Compound, Space group, Functional, Result
NaO2Pd, C2/m, r²SCAN, highest magnetic moment on any atom 0.52 μB; saturation magnetic polarisation J_s 0.00 T; energetic preference for ferromagnetism over the lowest-lying alternative ordering -3 meV per magnetic atom
AgAlS4Si, I-4, HSE, theoretical smallest direct gap 4.15 eV
CuFTeYb, P4/nmm, r²SCAN, crystal density 8.50 g/cm³; E_coh per atom 4.23 eV/atom
SSe2Y2, P21/m, HSE, ΔE_f -2.16 eV/atom
stannite Cu2GeHgTe4, I-42m, r2SCAN+rVV10, average volume per atom 28.2 Å³/atom
BaLu2CdO5, Cmcm, r²SCAN, crystal density 8.46 g/cm³; energy relative to the most stable decomposition products 25 meV/atom; E_coh per atom 5.92 eV/atom
RuPSe, P21/c, r2SCAN+rVV10, theoretical E_gap 1.42 eV
Al3GdNi2, P6/mmm, r²SCAN, shear modulus μ 79.5 GPa; elastic modulus 196 GPa
CeNi3Te6, R-3, r²SCAN, ΔE_f -0.45 eV/atom
Bi2CdEu2, Cmc21, r2SCAN+rVV10, theoretical E_gap 0.00 eV
MgNi3B2, P6222, GGA-PBE, average volume per atom 10.1 Å³/atom
KNiO5Yb2, P21, r2SCAN+U, ΔE_f -2.45 eV/atom